At the r2SCAN+rVV10 level, a surface Al atom (bonded to 3 O, and to F of the adsorbate; 0.2 Å above the adsorbate-free surface's top heavy atom) beside intact adsorbed CF3COOH on clean α-Al2O3(0001) (adsorbed at an areal density of 0.73/nm²) (remark: at best metastable, as a reacted form is lower; a bond of the surface opens) shows a smallest bonded Al–O distance of 1.70 Å, a length of the longest aluminum–oxygen bond of 1.71 Å and an Al–F bond length to the adsorbate of 1.90 Å.